| formula | case | theory | remark | Hf 4f core-level shift relative to the free HfF4 molecule (solid BE from EF, molecular BE from E_vac) [eV] |
|---|---|---|---|---|
| monoclinic HfO2(010) sandwiched between TiN(001) electrodes with an excess of 7.5 O atoms/nm² | Hf atom (bonded to 7 O at 2.04 to 2.38 Å; 2.1 Å from the defect's centre; 3.2 Å into the monoclinic HfO2(010) from the electrode's outer plane) at an O vacancy (2.1 Å into the monoclinic HfO2(010) from the electrode's outer plane) in a stack | r2SCAN ΔSCF | atoms' shifts narrowly missed their lab check; one small model of the interface; includes a wider rearrangement of the stack; the oxide's binding energies are probably too high | -8.33 |